wurtzite GaN (P6₃mc), H–Si defect pair (Hᵢ–Si_{Ga}), N↑ − N↓ equivalent to 1 μB at q = +1 and 0 μB at q = 0
functional: HISS
remark: one charge is never the lowest (negative U); the pair isn't bound at some charges; such values missed their lab check
relaxation energy (charge +1, from the geometry of charge 0): 1.28 eV
Huang Rhys factor (charge +1, from the geometry of charge 0): 24
effective phonon energy (charge +1, along the +1/0 configuration coordinate): 51 meV
relaxation energy (charge 0, from the geometry of charge +1): 1.47 eV
Huang Rhys factor (charge 0, from the geometry of charge +1): 21
effective phonon energy (charge 0, along the +1/0 configuration coordinate): 67 meV

diamond cubic Si, O–S defect pair (Oᵢ–S_{Si}), spin magnetic moments of 1 and 0 μB in charge states +1 and 0, respectively, metastable in charge state 0
functional: r2SCAN meta-GGA
remark: such values missed their lab check
relaxation energy (charge +1, from the geometry of charge 0): 0.07 eV
relaxation energy (charge 0, from the geometry of charge +1): 0.04 eV

monoclinic ZrO₂, Se dopant on an O site, at the O site with 4 Zr neighbors (average distance 2.21 Å), spin moment 0 μB in the +4 charge state and 1 μB in the +3 charge state, with the +3 charge state in a metastable structure
functional: DD-r2SCAN
remark: it has rearranged away from the named sites; one charge is never the lowest (negative U); such values missed their lab check
relaxation energy (charge +4, from the geometry of charge +3): 2.21 eV
Huang Rhys factor (charge +4, from the geometry of charge +3): 49
effective phonon energy (charge +4, along the +4/+3 configuration coordinate): 43 meV
relaxation energy (charge +3, from the geometry of charge +4): 1.92 eV
Huang Rhys factor (charge +3, from the geometry of charge +4): 61
effective phonon energy (charge +3, along the +4/+3 configuration coordinate): 29 meV

diamond (C), substitutional Nb, N↑ − N↓ equivalent to 1 μB at q = 0 and 2 μB at q = -1
functional: HISS
remark: such values missed their lab check
relaxation energy (charge 0, from the geometry of charge -1): 0.05 eV
Huang Rhys factor (charge 0, from the geometry of charge -1): 0.69
effective phonon energy (charge 0, along the 0/-1 configuration coordinate): 76 meV
relaxation energy (charge -1, from the geometry of charge 0): 0.06 eV
Huang Rhys factor (charge -1, from the geometry of charge 0): 0.72
effective phonon energy (charge -1, along the 0/-1 configuration coordinate): 80 meV

4H-SiC (P6₃mc), H–S defect pair (Hᵢ–S_{C}), C(k) site, total magnetization 0 μ_B (q = +3) and 1 μ_B (q = +2)
functional: DD-r2SCAN
remark: a lower electronic state was found; it has rearranged away from the named sites; one charge is never the lowest (negative U); the pair isn't bound at some charges; such values missed their lab check
relaxation energy (charge +3, from the geometry of charge +2): 2.70 eV

zinc-blende Ge₀.₅Si₀.₅ (F-43m), F dopant on a Ge site
functional: DD-RSH-CAM
remark: unreliable, as a larger cell changes the relaxation energy greatly
relaxation energy (electron capture at charge 0): 0.55 eV

anatase TiO2 (I41/amd), Cu on Ti's site, net spin 4 μB at charge +1 and 3 μB at charge 0
functional: HSE06 hybrid DFT
remark: the same atoms are lower as another defect; from an extrapolated curve; such values missed their lab check
relaxation energy (charge +1, from the geometry of charge 0): 1.08 eV
Huang Rhys factor (charge +1, from the geometry of charge 0): 26

β-Ga₂O₃ (C2/m), vacancy–N defect pair (Va_{O}–N_{O}), 4-fold Ga-coordinated O site (mean distance 2.01 Å) and 3-fold Ga-coordinated O site (mean distance 1.87 Å), total magnetic moment 0 μB for q = +3 and 1 μB for q = +2
functional: HISS
remark: a lower electronic state was found; the pair isn't bound at some charges; such values missed their lab check
relaxation energy (charge +3, from the geometry of charge +2): 2.72 eV
Huang Rhys factor (charge +3, from the geometry of charge +2): 35
effective phonon energy (charge +3, along the +3/+2 configuration coordinate): 78 meV
effective phonon energy (charge +2, along the +3/+2 configuration coordinate): 35 meV